With PBEsol with spin–orbit coupling, we obtain for HfZrC2 (space group P4/mmm) a relative increase in electrical resistivity with temperature at 300 K of 0.52 % per K, a resistivity ρ at T = 77 K of 0.99 μΩ-cm, an electrical resistivity ρ at 300 K of a 8 nm wire oriented along the most favourable of the three axes of 46 μΩ-cm, an electronic mean free path λ at T = 300 K weighted by contribution to the current of 24 nm, a Drude relaxation time at 300 K of 31 fs and an electronic part of the thermal conductivity at 300 K derived from the electrical resistivity via the W–F law of 46 W/(m·K).
Calculations on D03 Ta3W (space group Fm-3m) with r²SCAN yield a relative increase in electrical resistivity with temperature at 300 K of 0.35 % per K, a resistivity ρ at T = 77 K of 1.8 μΩ-cm, an electrical resistivity ρ at 300 K of a 8 nm wire oriented along the most favourable of the three axes of 17 μΩ-cm, an electronic mean free path λ at T = 300 K weighted by contribution to the current of 5.4 nm, a Drude relaxation time at 300 K of 6.7 fs and an electronic part of the thermal conductivity at 300 K derived from the electrical resistivity via the W–F law of 71 W/(m·K).